First-principles data

We ran RPBE on rescaled r²SCAN geometries on the Ta-S pair (Ta on Cu's site and S on Cu's site) in Cu (Fm-3m) (108-site supercell, 5.06 Å apart, on lattice sites 5.05 Å apart, sharing 1 host neighbour) (remark: the same calculation in r2SCAN missed its lab check on indium's pairs in Cu and Ag; the interaction reaches far, so further shells and periodic images may matter) and found that its binding energy of the complex (positive if association is favoured) is 0.156 eV.
When O out-diffusion at the Si-terminated tetragonal WSi2(112) surface (θ_O = 4.8 nm⁻² (4 atoms/cell), least-bound atom, IS: lowest minimum at depth 2.15–4.3 Å, FS: lowest subsurface minimum at depth ≤ 2.15 Å, rest of the adlayer still adsorbed) is calculated with RPBE + harmonic transition-state theory on rescaled rev-vdW-DF2 geometries and vibrations (remark: not checked against measurements; a lower route may have been missed), the decadic logarithm of the 200 °C rate coefficient in s⁻¹ is 5.6, the decadic logarithm of the 300 °C rate coefficient in s⁻¹ is 7.0 and the decadic logarithm of the 400 °C rate coefficient in s⁻¹ is 7.9.